First-principles data

r2SCAN gives CoPdSi (space group P-62m) (spins alternating (0001) planes) (remark: doubtful: it includes the strain energy of another functional's geometry) an energy relative to the ferromagnetically initialized state of 23.40 meV per Co atom.